{"compound": "Y3Hg4Al2", "space_group": "C2/m, no. 12", "system": "using the Y3Zn4Al2 cell parameters", "method": "HSE06", "calculated band gap [eV]": 0.0}
{"compound": "Sn3Hf3C4Ge2", "space_group": "P3m1, no. 156", "system": "under 1 GPa pressure", "method": "PBEsol", "atomic volume [Å³/atom]": 18}